r2SCAN+U run on EuCoF₆ (space group P1̄, No. 2) finished: formation energy = -3.00 eV/atom
r2SCAN+rVV10 run on Ba2IrGe (space group Cm) finished: formation energy = -0.50 eV/atom
r2SCAN run on Sr7Y6F31 (space group R3) finished: formation energy = -4.35 eV/atom
r2SCAN run on La6GeN4 (space group Cmcm) finished: formation energy = -1.31 eV/atom